First-principles data

| crystal | symmetry | theory | result | experiment |
|---|---|---|---|---|
| monoclinic CaPt3O6 | C2/m, monoclinic | Boltzmann equation in r²SCAN | share of the lattice thermal conductivity that is tunnelling between modes at 300 K by the Boltzmann equation in r2SCAN 0.85 %; ratio of the best direction's lattice thermal conductivity to the worst's at 300 K by the Boltzmann equation in r2SCAN 4.53; lattice thermal conductivity in its worst direction at 300 K by the Boltzmann equation in r2SCAN 5.97 W/(m K); mean width of the phonons, as a share of their frequency, at 300 K by the Boltzmann equation in r2SCAN 0.84 %; mean lattice thermal conductivity at 300 K by the Boltzmann equation in r2SCAN 18.37 W/(m K) | - |
| gamma-MnS | P63mc | Boltzmann equation in r²SCAN | share of the lattice thermal conductivity that is tunnelling between modes at 300 K by the Boltzmann equation in r2SCAN 0.48 %; mean width of the phonons, as a share of their frequency, at 300 K by the Boltzmann equation in r2SCAN 1.90 % | - |
| CuPt-ordered GaAs0.5P0.5 | R3m, rhombohedral | Boltzmann equation in r²SCAN | share of the lattice thermal conductivity that is tunnelling between modes at 300 K by the Boltzmann equation in r2SCAN 0.23 %; ratio of the best direction's lattice thermal conductivity to the worst's at 300 K by the Boltzmann equation in r2SCAN 1.10; lattice thermal conductivity in its worst direction at 300 K by the Boltzmann equation in r2SCAN 39.32 W/(m K); mean width of the phonons, as a share of their frequency, at 300 K by the Boltzmann equation in r2SCAN 0.56 %; mean lattice thermal conductivity in r2SCAN at 300 K 42.1 W/(m K) | GaAs0.5P0.5 (alloy, F-43m): thermal conductivity = 0.14 W/(cm K) (polycrystal, 273 K, Te-, Se- or Si-doped, n = 2-4e18 cm-3) |
| rhombohedral NiPtS2Br2 | R-3m, rhombohedral | Boltzmann equation in r²SCAN+rVV10 | share of the lattice thermal conductivity that is tunnelling between modes at 300 K by the Boltzmann equation in r2SCAN 0.26 %; mean width of the phonons, as a share of their frequency, in r2SCAN with dispersion forces at 300 K 0.7 % | - |
| triclinic BaPbHf2(BO3)4 | P-1, triclinic | Boltzmann equation in r²SCAN | share of the lattice thermal conductivity that is tunnelling between modes at 300 K by the Boltzmann equation in r2SCAN 31.13 %; ratio of the best direction's lattice thermal conductivity to the worst's at 300 K by the Boltzmann equation in r2SCAN 2.03; lattice thermal conductivity in its worst direction at 300 K by the Boltzmann equation in r2SCAN 0.88 W/(m K); mean width of the phonons, as a share of their frequency, in r2SCAN at 300 K 4.7 %; mean lattice thermal conductivity at 300 K by the Boltzmann equation in r2SCAN 1.38 W/(m K) | - |
| orthorhombic CsGd2CuS4 | Cmcm, orthorhombic | Boltzmann equation in r²SCAN+rVV10 | share of the lattice thermal conductivity that is tunnelling between modes at 300 K by the Boltzmann equation in r2SCAN 4.05 %; mean width of the phonons, as a share of their frequency, at 300 K by the Boltzmann equation in r2SCAN 1.75 % | - |
| cubic La3Sc5O12 | Ia-3d, cubic | Boltzmann equation in r²SCAN | share of the lattice thermal conductivity that is tunnelling between modes at 300 K by the Boltzmann equation in r2SCAN 23.15 %; ratio of the best direction's lattice thermal conductivity to the worst's at 300 K by the Boltzmann equation in r2SCAN 1.00; lattice thermal conductivity in r2SCAN at 300 K in the worst direction 3.80 W/(m K); mean width of the phonons, as a share of their frequency, at 300 K by the Boltzmann equation in r2SCAN 2.40 %; mean lattice thermal conductivity at 300 K by the Boltzmann equation in r2SCAN 3.78 W/(m K) | - |
| Mg2SnGeN4 | Pmn21 | Boltzmann equation in r²SCAN | share of the lattice thermal conductivity that is tunnelling between modes at 300 K by the Boltzmann equation in r2SCAN 0.33 %; ratio of the best direction's lattice thermal conductivity to the worst's at 300 K by the Boltzmann equation in r2SCAN 1.40; lattice thermal conductivity in its worst direction at 300 K by the Boltzmann equation in r2SCAN 42.26 W/(m K); mean width of the phonons, as a share of their frequency, at 300 K by the Boltzmann equation in r2SCAN 0.39 %; mean lattice thermal conductivity at 300 K by the Boltzmann equation in r2SCAN 52.08 W/(m K); mean lattice thermal conductivity in r2SCAN at 300 K in grains of 20 nm 7.3 W/(m K) | - |